trigonal Mg2SSe (P3m1, trigonal) by GLLB-SC => calculated E_g (direct) 5.391 eV
cubic BiCo4In4Sb3 (P-43m, cubic), +2% uniaxial strain along [110] by r2SCAN => density of electronic states g(E) within roughly 0.4 eV on either side of the Fermi level 0.751 states/eV per atom, elastic strain energy 2.409 meV/atom, σ (uniaxial, tension positive) 1.960 GPa